First-principles data

| Formula | Space group | Case | Theory | Remark | Result | experiment |
|---|---|---|---|---|---|---|
| CeO2 (cerium(IV) oxide) | Fm-3m | C1 fluorite lattice, fully relaxed shear along [110] on the (001) plane | HSE06 on r²SCAN geometries | past the first instability in r2SCAN; on a coarse k-mesh that may miss the band edges | Eg at σ_max(r2SCAN) 3.81 eV | - |
| (01-12) twin boundary in corundum Al2O3 | - | - | hybrid DFT (HSE06) | from thin grains and few k-points, so it can be tenths of an eV off | theoretical bandgap 7.86 eV; EHO − E_VBM(bulk) 0.04 eV; lowest unoccupied level relative to the bulk conduction band minimum -0.26 eV | - |
| GaN (gallium(III) nitride) | P63mc | wurtzite, [2-1-10] tension at a fixed hydrostatic pressure of 8 GPa, other stress components relaxed, stress and strain relative to the hydrostatic state | HSE06 on r²SCAN geometries | on a coarse k-mesh that may miss the band edges | Eg at σ_max(r2SCAN) 2.25 eV | - |
| the Σ15 (5-12)[11-2] symmetric tilt grain boundary in rock-salt MgO | - | - | hybrid DFT (HSE06) | from thin grains and few k-points, so it can be tenths of an eV off | theoretical bandgap 4.87 eV; EHO − E_VBM(bulk) 0.10 eV; lowest unoccupied level relative to the bulk conduction band minimum -1.57 eV | - |
| Si3N4 | P63/m | β-Si3N4-type structure, in shear on (01-10) along [2-1-10], other stresses relaxed | HSE06 on r²SCAN geometries | on a coarse k-mesh that may miss the band edges | Eg at σ_max(r2SCAN) 4.34 eV | - |
| Si (silicon) | Fd-3m | (110) cleavage, cleaved between atomic layers spaced 1.92 Å apart | DFT (r2SCAN) | on a k-mesh that may miss the band edges | theoretical band gap at a rigid opening of 0.15 Å 0.79 eV; theoretical band gap at a rigid opening of 0.3 Å 0.75 eV; theoretical band gap at a rigid opening of 0.45 Å 0.71 eV; theoretical band gap at a rigid opening of 0.6 Å 0.61 eV; theoretical band gap at a rigid opening of 0.72 Å 0.51 eV; theoretical band gap at a rigid opening of 0.8 Å 0.43 eV | - |
| Ge (germanium) | Fd-3m | ordered substitutional alloy with Si occupying 1/8 of the Ge sites, P-43m Ge7Si cell, zero net charge, [111] tensile loading, transverse and shear stresses relaxed | HSE06 on r²SCAN geometries | on a coarse k-mesh that may miss the band edges | band gap at the r2SCAN peak stress (highest occupied to lowest unoccupied level, zero if the solute adds carriers) 0.00 eV | - |
| PtSi (platinum silicide) | Pnma | free-standing wire, 0.74 nm across and running along [100],, Pt8Si8 per period, 16 atoms in total | PBEsol on rescaled r²SCAN geometries | partly reconstructed from the ideal cut | theoretical band gap 0.15 eV | undoped PtSi (B31, Pnma): band gap 0 eV (a metal, no gap) |
| InSb (indium(III) antimonide) | F-43m | under uniaxial tension along [111], all other stress components relaxed | DFT (r2SCAN) | on a k-mesh that may miss the band edges | theoretical band-gap energy at 12.5% tensile elongation 0.00 eV; theoretical band-gap energy at 15% tensile elongation 0.00 eV; theoretical band-gap energy at 17.5% tensile elongation 0.00 eV; theoretical band-gap energy at 18.8% tensile elongation 0.00 eV; theoretical band-gap energy at 20% tensile elongation 0.00 eV | - |
| LiTaO3 (lithium tantalate) | R3c | LiNbO3 prototype, [2-1-13] tensile loading, all other stresses zero | HSE06 on r²SCAN geometries | on a coarse k-mesh that may miss the band edges | Eg at σ_max(r2SCAN) 5.19 eV | - |
| free-standing monolayer ZrNCl (β) | - | - | hybrid DFT (HSE06) | - | theoretical bandgap 2.89 eV | - |
| AlN (aluminum nitride) | P63mc | ordered substitutional alloy with Ge occupying 1/8 of the Al sites, wurtzite phase, neutral Al7GeN8 cell with P3m1 symmetry, sheared on the (10-10) plane in the [-12-10] direction, all other stresses relaxed to zero | DFT (r2SCAN) | run without spin, though a magnetic state lies lower at the highest stress; on a k-mesh that may miss the band edges | theoretical Eg at a shear strain of 14% (highest filled to lowest empty state, 0 if the solute contributes carriers) 0.00 eV; theoretical Eg at a shear strain of 17.5% (highest filled to lowest empty state, 0 if the solute contributes carriers) 0.00 eV; theoretical Eg at a shear strain of 21% (highest filled to lowest empty state, 0 if the solute contributes carriers) 0.00 eV; theoretical Eg at a shear strain of 24.5% (highest filled to lowest empty state, 0 if the solute contributes carriers) 0.00 eV; theoretical Eg at a shear strain of 28% (highest filled to lowest empty state, 0 if the solute contributes carriers) 0.00 eV | - |
| Σ59 (553)[1-10] symmetric tilt grain boundary in diamond-cubic C | - | - | hybrid DFT (HSE06) | from thin grains and few k-points, so it can be tenths of an eV off | theoretical bandgap 5.41 eV; EHO − E_VBM(bulk) -0.25 eV; lowest unoccupied level relative to the bulk conduction band minimum -0.20 eV | - |
| InP (indium(III) phosphide) | F-43m | (110) equi-biaxial tensile straining with free Poisson relaxation perpendicular to the plane | DFT (r2SCAN) | on a coarse k-mesh that may miss the band edges | Eg at σ_max(r2SCAN) 0.16 eV | - |
| GaAs (gallium(III) arsenide) | F-43m | ordered substitutional alloy with Al occupying 1/4 of the Ga sites, neutral Ga3AlAs4 supercell, space group P-43m, (111)[11-2] shear, all other stress components relaxed | HSE06 on r²SCAN geometries | on a coarse k-mesh that may miss the band edges | band gap at the r2SCAN peak stress (highest occupied to lowest unoccupied level, zero if the solute adds carriers) 0.00 eV | - |
| free-standing monolayer WSe2 (2H) under 2% biaxial tension | - | - | hybrid DFT (HSE06) | - | theoretical bandgap 1.79 eV | - |